Formula; Space group; Case; Method; Result
lithium hafnium iridium germanide (LiHfIrGe); F-43m, No. 216; strained +1.5% in shear between [001] and [110]; PET-MAD-S 1.6 (machine-learned potential); "energy relative to the unstrained cell 0.857 meV/atom; shear stress 1.258 GPa"
intermetallic NiAuCu2; R3m, No. 160; -; PBEsol; magnetic moment 0.04 μB/atom
barium platinum oxide (Ba3PtO4); I4/mmm, No. 139; biaxially strained by -0.5% in the (001) plane; LDA; "energy relative to the unstrained cell 0.985 meV/atom; mean in-plane stress, positive in tension -1.838 GPa"
α-zinc pyrovanadate; -; -1% [001] uniaxial strain; r2SCAN+rVV10; "energy relative to the unstrained cell 0.452 meV/atom; uniaxial stress, positive in tension -1.084 GPa"
copper zinc iodide (Cu2ZnI4); I-42m, No. 121; +1% [100] uniaxial strain; GFN1-xTB (tight binding); "energy relative to the unstrained cell 0.198 meV/atom; uniaxial stress, positive in tension 0.193 GPa"
ZnAlSbTe; R3m; -; PBEsol; "elastic constant C13 28.33 GPa; elastic constant C33 98.26 GPa; elastic constant C44 23.43 GPa; Poisson's ratio (Hill average) 0.280; longitudinal speed of sound in a polycrystal 4.173 km/s; transverse speed of sound in a polycrystal 2.307 km/s"
intermetallic CaAl2Cu4; I4/mmm, No. 139; lattice fixed to that of CaMg2Cu4; HSE06; calculated band gap 0.00 eV
Be1 Cd1 Se1 Te1; Pmm2, No. 25; +1% [001] uniaxial strain; PBEsol on HSE06 bands + spin-orbit coupling; "electron mobility at 300 K (mean over directions) 477.0 cm²/(V s); electron mobility at 300 K (along the stress) 484.9 cm²/(V s); electron mobility at 300 K (across the stress, on average) 473.1 cm²/(V s); hole mobility at 300 K (mean over directions) 122.6 cm²/(V s); hole mobility at 300 K (along the stress) 86.61 cm²/(V s); hole mobility at 300 K (across the stress, on average) 140.6 cm²/(V s)"
Ag2 Ge1 Hg1 S2 Te2; C2, No. 5; -; r2SCAN; volume 27.1 Å³/atom
Al2 Ba1 O7 Sb2; R32, No. 155; +2.4% [11-20] uniaxial strain; TPSSh; calculated smallest direct gap 4.374 eV
Ge6 S2 Se1 Te3; C2/m, No. 12; -; r2SCAN; volume 23.4 Å³/atom
intermetallic MgHfRh4Zn2; P4/mmm, No. 123; -; GAM; calculated band gap 0.00 eV